compound & case & method & remark & E_coads (both molecules before reaction, negative when bound) [eV] & relative energy of the separated products (separated reactants = 0) [eV] & reaction energy ΔE at the most favourable site found (isolated reactants to isolated products) [eV] & energy of reaction from infinitely separated reactants to surface-bound products prior to desorption [eV] \\
\hline
α-quartz SiO2(0001) with 9.7 geminal silanols per nm² & etch step (*O)2SiF2 + HF(g) + MeOH(g) → (*O)SiF3 + *OH + CH3OH(g) (HF breaking the Si-O back bond, with MeOH as the proton's relay), 1.44 nm² cell & RPBE//r2SCAN+rVV10 & not checked against measurements & -0.76 & 0.40 & 0.12 & 0.48 \\
β-Si₃N₄(0001) slab capped with 6.0 NH₂/nm² and 6.0 NH/nm² & etch step (*N)2(*NH)Si(OH) + H2O(g) + NH3(g) → (*N)(*NH)Si(OH)2 + *NH + NH3(g) (H2O breaking the Si-N back bond (to *N), with NH3 as the proton's relay), simulation box with 1.50 nm² in-plane area & HSE06-D3(BJ)//r2SCAN+rVV10 & not checked against measurements & -0.93 & 1.00 & 0.20 & 0.69 \\